## Si hopping along Si⁰-Si³⁺-O at a Si(110)/SiO2 interface, model A (entry 8: Si-Si 2.34 Å, Si-O-Si 134°)
HSE06 results
formation energy with respect to the atom in crystalline silicon: 4.12 eV
total-energy change for the migration step: -0.680 eV
migration barrier: 0.92 eV

## interfacial B hopping in -1.2%-strained Si(001)/SiO2 (model A, path Si⁰-Si¹⁺-O, entry 29: r(Si-Si) = 2.37 Å, θ(Si-O-Si) = 141°)
HSE06 results
formation energy with respect to the atom in crystalline silicon: 2.69 eV
total-energy change for the migration step: -0.840 eV
migration barrier: 0.25 eV

## O making the Si(0)-Si(+3)-O diffusion jump at the (111)-oriented Si/SiO2 boundary (structural model E, entry no. 50, 2.34 Å Si-Si bond, 136° Si-O-Si angle)
r2SCAN (VASP, on a learned potential's structure, repeats: 2x2x1) results
formation energy with respect to the atom in crystalline silicon: -0.93 eV

## F hopping along Si⁰-Si³⁺-O at a thick Si(001)/SiO2 interface, model H (entry 22: Si-Si 2.42 Å, Si-O-Si 142°)
r2SCAN (CP2K, on a learned potential's structure) results
formation energy with respect to the atom in crystalline silicon: -1.62 eV

## Se migration along the Si⁰–Si²⁺–Ge path (Ge substituting for O) at the Si(001)/SiO2 interface (model B, entry 45, Si–Si bond length 2.33 Å, Si–O–Si bond angle 149°)
HSE06 results
formation energy with respect to the atom in crystalline silicon: -0.69 eV

## S migration step via Si(+1)–O–Si(+4) at crossing 10 (135° Si–O–Si angle) of the model C Si(110)–SiO2 boundary
r2SCAN (VASP, relaxed, cutoff ev: 600, mesh: 3) results
formation energy with respect to the atom in crystalline silicon: 1.11 eV

## Ge hopping along Si⁰-Si²⁺-O at a Si(001)/SiO2 interface, model B (entry 46: Si-Si 2.34 Å, Si-O-Si 150°) at +1.4% strain
HSE06 results
formation energy with respect to the atom in crystalline silicon: 4.38 eV

## O diffusion via the Si³⁺-GeH2-Si⁴⁺ path, with GeH2 on the O site, at a +2.0%-strained Si(111)/SiO2 interface (model A, across site 22, ∠Si-O-Si = 141°)
HSE06 results
formation energy with respect to the atom in crystalline silicon: -0.38 eV
total-energy change for the migration step: -0.180 eV

## Be migration along the O–Si⁴⁺–O path in a-SiO2 (model A, around site 80, Si–O–Si angles 138° and 171°)
HSE06 results
formation energy with respect to the atom in crystalline silicon: -0.11 eV
total-energy change for the migration step: -0.170 eV

## Bi migration along the Si⁰-Si¹⁺-O pathway at the Si(001)/SiO2 interface (model B, entry 66: Si-Si bond length 2.44 Å, Si-O-Si bond angle 167°)
HSE06 results
formation energy with respect to the atom in crystalline silicon: 2.10 eV

## Ge hopping along Si³⁺-O-C(for Si³⁺) at a Si(110)/SiO2 interface, model B (across 12: Si-O-Si 132°)
HSE06 results
remark: the structure didn't stay intact
formation energy with respect to the atom in crystalline silicon: 1.76 eV

## P hopping along Si³⁺-O-Si⁴⁺ at a Si(110)/SiO2 interface, model B (across 26: Si-O-Si 138°)
HSE06 results
formation energy with respect to the atom in crystalline silicon: 3.70 eV

## As hopping along Ge(for Si³⁺)-NH(for O)-Si⁴⁺ at a Si(111)/SiO2 interface, model A (across 33: Si-O-Si 149°) at -2.5% strain
HSE06 results
formation energy with respect to the atom in crystalline silicon: 2.66 eV
total-energy change for the migration step: 1.05 eV

## S hopping along Si⁰-Si²⁺-Ge(for O) at a Si(001)/SiO2 interface, model B (entry 45: Si-Si 2.33 Å, Si-O-Si 149°)
r2SCAN (VASP, on a learned potential's structure, mesh: 2) results
formation energy with respect to the atom in crystalline silicon: 0.15 eV

## Si jump Si²⁺ → O → C with carbon in place of Si³⁺ in Si(110)/SiO2 interface model D (across no. 12, Si-O-Si bond angle of 134°)
HSE06 results
formation energy with respect to the atom in crystalline silicon: 2.49 eV
total-energy change for the migration step: -0.930 eV

## -1.2%-strained Si(110)/SiO2 interface model A with Sb migrating across site 19 on the Si³⁺–O–Si⁴⁺ path (θ(Si–O–Si) = 143°)
HSE06 results
formation energy with respect to the atom in crystalline silicon: 4.12 eV
total-energy change for the migration step: -1.83 eV
migration barrier: 0.2 eV